Calculated properties

| formula | symmetry | system | theory | remark | result |
|---|---|---|---|---|---|
| bilayer of α-In2Se3-type In2S3 (fourfold side down) in AbBcA AbBcA stacking | - | atomic planes listed from the bottom, A/B/C for anions and a/b/c for cations | optB86b-vdW | not checked against measurements; rough, as the gap is nearly or fully closed; a layer's own planes slip at some shifts, so it may keep its form only by symmetry | electrostatic potential step (vacuum above minus below) -2568.5 mV |
| β-phase Si$_3$N$_4$(0001) with surface group densities of 6.0 nm⁻² (NH$_2$) and 6.0 nm⁻² (NH) | - | reaction N-SiH(NMe2)2* + H → N-SiH(NMe2)* + HNMe2 (ligand's removal by a hydrogen atom; following N-H* + SiH(NMe2)3 → N-SiH(NMe2)2* + HNMe2; the grafted Si is bonded to one NH of the surface), slab model with a 1.50 nm² lateral cell | rev-vdW-DF2//r²SCAN+rVV10 | not checked against measurements; the saddle covers only part of the step | activation barrier (from the adsorbed state) 0.09 eV; transition-state energy (relative to the separated reactants) -0.19 eV; reverse barrier (from the adsorbed products) 0.18 eV; overall barrier (largest rise from any state to a later one, desorption included) 0.22 eV |
| Cu + Zr system (two neutral atoms in free space) | - | lowest electronic state found, positive when Zr carries the partial positive charge | scalar-relativistic r²SCAN | - | dipole moment (1.2 Å apart) 5.07 D; dipole moment (1.3 Å apart) 4.92 D; dipole moment (1.4 Å apart) 4.83 D; dipole moment (1.5 Å apart) 4.73 D; dipole moment (1.6 Å apart) 4.59 D; dipole moment (1.8 Å apart) 2.17 D |
| W$_2$N | I4$_1$/amd | randomly located tungsten vacancy defects (V_W), 6.2 defects per 100 lattice sites, i.e. 9% of the W sublattice | r²SCAN on PBEsol geometries | - | rough share of the projected density of states at the Fermi level (on W) 93 %; rough share of the projected density of states at the Fermi level (on N) 7 % |